First-principles data

Sr2B2S5 in P1 by TASK (remark: doubtful) -> conduction-band effective mass 2.44 m_0
ZnPb4Se2Te3 in I-4m2 by r2SCAN -> conduction-band effective mass 0.66 m_0